Relaxed structures from a DFT study of vanadium (V, which isn't a vacancy) on Mg's site in MgZn3Se4 (P-43m)

They can include metastable forms and reference structures, such as a clean host or a free molecule. Learned potentials proposed many of the starting structures, and made any amorphous part.

A periodic cell (Mg5Se24VZn18, charge -3, net moment 4 μB), relaxed in DD-RSH-CAM:
48
Lattice="-5.7376 -5.7376 5.7376 -5.7376 5.7376 5.7376 -5.7376 0 -11.4751" pbc="T T T"
Se -7.2 1.394 -7.254
V -11.447 -5.676 -5.756
Mg -5.733 -0.005 -5.789
Zn -8.573 2.851 -5.79
Zn -8.6 -2.876 -5.736
Se -10.015 -4.19 -4.258
Se -12.906 -1.453 -4.304
Se -7.176 -1.432 -4.299
Se -10.015 1.488 -4.28
Zn -5.737 -2.862 -2.864
Zn -8.585 0.037 -2.878
Zn -2.84 0.084 -2.883
Zn -11.533 2.865 -2.858
Zn -11.473 -2.852 -2.846
Zn -14.378 -0.122 -2.827
Se -4.234 -1.455 -1.485
Se -10.01 -1.412 -1.45
Se -12.97 1.4 -1.459
Se -10.011 4.265 -1.486
Se -7.162 -4.255 -1.407
Se -7.155 1.457 -1.43
Zn -8.602 -2.846 0.007
Mg -11.524 -0.025 0.005
Mg -5.693 -0.034 -0.012
Zn -8.599 2.862 0.001
Se -10.057 -4.254 1.411
Se -4.233 1.385 1.443
Se -10.061 1.462 1.427
Se -12.982 -1.453 1.466
Se -7.192 -1.415 1.457
Se -7.188 4.261 1.484
Zn -2.835 -0.135 2.823
Zn -5.677 2.84 2.837
Zn -11.49 -2.858 2.852
Zn -5.744 -2.873 2.853
Zn -8.62 0.043 2.865
Zn -14.36 0.083 2.868
Se -7.206 -4.196 4.275
Se -4.309 -1.462 4.304
Se -10.041 -1.424 4.282
Se -7.2 1.488 4.28
Se -4.307 4.22 4.307
Zn -8.621 -2.858 5.733
Mg -5.737 0.03 5.736
Mg -11.478 -0.001 5.789
Zn -8.627 2.87 5.782
Se -7.153 4.25 7.143
Se -10.004 1.406 7.241

A periodic cell (Mg5Se24VZn18, net moment 3 μB), relaxed in DD-RSH-CAM:
48
Lattice="-5.7376 -5.7376 5.7376 -5.7376 5.7376 5.7376 -5.7376 0 -11.4751" pbc="T T T"
Se -7.222 1.459 -7.206
Se -10.045 4.302 -7.158
Mg -5.762 -0.006 -5.759
Zn -8.596 -2.886 -5.731
Zn -8.623 2.875 -5.736
Se -7.195 -1.467 -4.276
Se -10.019 1.45 -4.283
Se -12.899 4.299 -4.304
Se -9.947 -4.293 -4.205
Zn -11.469 -2.881 -2.856
Zn -14.345 -0.025 -2.858
Zn -8.607 -0.003 -2.876
Zn -2.926 -0.037 -2.93
Zn -11.472 2.871 -2.885
Zn -5.741 2.863 -2.875
Se -10.016 -1.454 -1.461
Se -4.285 -1.466 -1.456
Se -12.931 1.458 -1.471
Se -7.196 1.453 -1.467
Se -7.178 -4.276 -1.431
Se -10.019 4.262 -1.448
Zn -8.61 -2.864 -0.004
Mg -11.479 0.003 -0.002
Mg -5.736 0.007 -0.001
Zn -8.606 2.85 0
Se -10.044 -4.275 1.425
Se -12.93 -1.465 1.456
Se -7.205 -1.449 1.45
Se -10.019 1.452 1.464
Se -4.284 1.46 1.472
Se -7.194 4.261 1.452
Zn -5.741 -2.866 2.842
Zn -14.298 -0.036 2.921
Zn -8.607 0 2.875
Zn -2.87 -0.025 2.859
Zn -11.475 2.861 2.872
Zn -5.735 2.877 2.892
Se -7.294 -4.256 4.178
Se -10.029 -1.458 4.273
Se -4.28 -1.482 4.28
Se -7.195 1.454 4.283
V -5.762 -5.595 5.719
Zn -8.631 -2.87 5.735
Mg -5.74 -0.017 5.738
Zn -8.586 2.879 5.741
Mg -11.461 0.001 5.758
Se -7.198 -1.482 7.197
Se -9.993 1.461 7.204
